{"compound": "Ni2PdPt6", "space_group": "P-31m", "system": "(0001) surface", "method": "DFT (r2SCAN)", "surface energy γ [J/m^2]": 1.21}
{"compound": "cubic LiIn5Se8", "space_group": "F-43m", "method": "DD-r2SCANH with spin-orbit coupling", "calculated E_gap [eV]": 0.89}
{"compound": "Ti3Pd5In", "space_group": "P4/mmm", "method": "DFT (r2SCAN)", "calculated E_gap [eV]": 0.00}
{"compound": "triclinic NaLiBe3O4", "space_group": "P-1", "method": "DFT (r2SCAN)", "volume per atom [Å^3/atom]": 7.8}
{"compound": "trigonal LaNb7O19", "space_group": "P321", "method": "DFT (r2SCAN)", "theoretical density [g cm⁻³]": 5.33, "E_compound − E_competing phases [meV per atom]": -2, "cohesive energy per atom [eV/atom]": 6.82}
{"compound": "CuTiRuO6", "space_group": "Pc", "method": "DFT (r2SCAN)", "remark": "the magnetic order is undecided", "maximum atomic magnetic moment μ_max [μ_B]": 1.17, "spontaneous magnetization [T]": 0.13}
{"compound": "orthorhombic Hf2ZrSi2Se (001) surface", "space_group": "Pmmn", "system": "slab: large", "method": "RPBE", "remark": "relaxed again to a volume 9% larger than its try's", "RPBE-calculated oxygen adsorption energy ΔE_O* [eV]": 0.26}
{"compound": "Ti2In2N", "space_group": "P-3m1", "method": "DFT (r2SCAN)", "volume per atom [Å^3/atom]": 16.4}
{"compound": "ThHf2O6", "space_group": "C2/c", "system": "(31-1) surface", "method": "band alignment (HSE06, as a correction to r2SCAN)", "remark": "about 0.9 eV more on a face of like energy", "HSE06 CBO vs. GaN [eV]": 1.60}
{"compound": "orthorhombic Mg5N2Te2", "space_group": "Pbam", "method": "r2SCAN+rVV10", "volume per atom [Å^3/atom]": 17.9}
{"compound": "tetragonal ordered In0.25Ga0.25Al0.5Sb", "space_group": "I-42m", "method": "DD-r2SCANH with spin-orbit coupling", "calculated E_gap [eV]": 1.00}
{"compound": "monoclinic MgZrNi3ZnSb3", "space_group": "Cm", "system": "compare: mixture", "method": "LDA against the same mixture relaxed again", "formation energy with respect to competing phases (LDA) [meV per atom]": 39}